Simulation summary

crystal	symmetry	system	method	result
Y$_{3}$NTe$_{3}$	P2$_{1}$/c, No. 14	hole carriers	HSE06 with spin–orbit coupling	Seebeck coefficient at 300 K (doping 1e+18 per cm³) 377 μV/K; Seebeck coefficient at 300 K (doping 1e+19 per cm³) 190 μV/K; Seebeck coefficient at 300 K (doping 1e+20 per cm³) 63 μV/K; Seebeck coefficient at 300 K (doping 1e+21 per cm³) 28 μV/K
hexagonal perovskite RbMgH$_{3}$	-	mobile electrons	r2SCAN with spin–orbit coupling	Seebeck coefficient at 300 K (doping 1e+18 per cm³) -376 μV/K; Seebeck coefficient at 300 K (doping 1e+19 per cm³) -189 μV/K; Seebeck coefficient at 300 K (doping 1e+20 per cm³) -58 μV/K